{"compound": "BaCu2S4Sn", "space_group": "P3121, no. 152", "system": "holmium at the copper position, at the allowed chemical potentials that minimize its formation energy", "method": "r²SCAN with HSE06 band edges", "remark": "further charges may be stable", "formation energy at the VBM for charge state +2 [eV]": 1.28, "formation energy at the VBM for charge state +1 [eV]": 2.57, "formation energy at the VBM for charge state 0 [eV]": 3.12, "formation energy at the VBM for charge state -1 [eV]": 4.66, "formation energy at the VBM for charge state -2 [eV]": 6.13, "formation energy at the VBM for charge state -3 [eV]": 8.58}